Simulation summary

vdW-DF-cx run on RbTlI2 [R3m, #160] finished: electron effective mass m* = 0.39 m0
r2SCAN+D3(BJ)-ATM run on Sn4GeS4Se6 [Cm, #8], nanosheet, 2-layer slab finished: electron effective mass m* = 0.37 m0
r2SCAN+D3(BJ) run on GaSe2 [P-1, #2], nanosheet, 1 layer thick finished: electron effective mass m* = 0.32 m0
DFT-PBEsol run on Mg2Zn8Se2Te5S3 [Pm, #6] finished: electron effective mass m* = 0.12 m0
DFT-r2SCAN run on Cs2NiBr5 [I4mm, #107] finished: electron effective mass m* = 2.25 m0
r2SCAN+D4 run on Ga6Te4SeS [Cm] finished: electron effective mass m* = 0.33 m0
DFT-HSE06 run on K2AgAuC4 [Pmmm] finished: electron effective mass m* = 0.42 m0
r2SCAN+D3(BJ)-ATM run on Ba2In2O5 [C2/m] finished: electron effective mass m* = 0.33 m0